Computed values

We ran DFT-r2SCAN on Tl2BaI4 [Cmmm] and found that its ρ_calc is 4.96 g/cc, its E_compound − E_competing phases is 28 meV atom⁻¹ and its cohesive energy (E_coh) is 2.90 eV per atom.